| formula | system | method | remark | energy gain on capture of a free F atom (positive if bound) without change of the charge state 0 [eV] | Eb vs. free F atom (EF = EV of InAs, positive when bound) [eV] | fluorine binding energy referenced to the isolated atom (Fermi energy at the center of the InAs bandgap, positive if favorable) [eV] | Eb vs. free F atom (EF = Ec of InAs, > 0 if bound) [eV] |
|---|---|---|---|---|---|---|---|
| an In dangling bond (backed by two As and one O) with added F near the interface of HfO2 on In-terminated InAs(001) | 0.2 Å into the InAs from interface 1, the upper cation-terminated (001) face of InAs against HfO2 | DFT-r2SCAN | one site in one model; the site was built around H, so may be tight; a lower structure may be missing; the passivant also bonds to other atoms; not checked against measurements | 5.22 | 4.49 | 4.49 | 4.49 |